First-principles data

scalar-relativistic r²SCAN predicts that an isolated pair of neutral He and Cr atoms (lowest electronic state found, positive if the Cr end is positive) has a dipole moment at a separation of 0.6 Å of 2.02 D, a dipole moment at a separation of 0.7 Å of 2.49 D, a dipole moment at a separation of 0.8 Å of 2.12 D, a dipole moment at a separation of 0.9 Å of 1.52 D, a dipole moment at a separation of 1 Å of 0.77 D and a dipole moment at a separation of 1.1 Å of -0.04 D.